| Compound | Symmetry | Case | Method | Remark | Isotropic ¹⁷⁷Hf hyperfine coupling a [MHz] | Axial ¹⁷⁷Hf hyperfine coupling b (A∥ = a + 2b) [MHz] |
|---|---|---|---|---|---|---|
| monoclinic HfO2 | P21/c | Ca on Hf's site next to S on O's site, charge -1, spin 1/2, on the O site with 3 Hf at a mean 2.08 Å, about C1 symmetry, nucleus: Hf with 7 O at 2.05 to 2.25 Å and 1 S at 2.75 Å, 2.75 Å from the atom with the most spin | DD-PBE0 on HSE06 geometries | this charge is never the stable one; the isotropic part lacks core polarization | -10.9 | 0.31 |